DFT results

Q: What does r2SCAN+rVV10 give for orthorhombic YCuS2 [Pnma, No. 62]?
A: The ΔEf is -1.61 eV per atom.